Calculated properties

GaAs (F-43m) at a substitutional Ti doping level of 6.9×10²⁰ cm⁻³ (Ga-site dopant fraction x = 3.12%) (neutral impurities periodically arranged on sites of -42m symmetry, undoped crystal's r2SCAN cell dimensions, no spin-orbit interaction) was studied in r2SCAN (remark: not checked against measurements; another form is close in energy, and other methods may prefer it), where its theoretical centre of the second-lowest majority-spin Ti d defect level in the gap relative to the valence-band edge equals 1.03 eV, its theoretical bottom of the second-lowest majority-spin Ti d level in the gap (above the valence band edge) equals 0.97 eV, its theoretical top of the second-lowest majority-spin Ti d level in the gap (above the valence band edge) equals 1.10 eV, its second-lowest majority-spin Ti-d gap level occupancy equals 0.0 % and its share on Ti of the second-lowest majority-spin Ti d level in the gap equals 79 %.